Simulation summary

TaNb$_2$C$_3$ [P-3m1, No. 164], [0001] axis strained uniaxially by +1.2% | DFT (PBE) | N(E) within ~0.2 eV of E$_F$: 0.342 states/eV per atom | energy difference ΔE with respect to the unstrained lattice: 2.206 meV/atom | uniaxial tensile stress (negative in compression): 5.294 GPa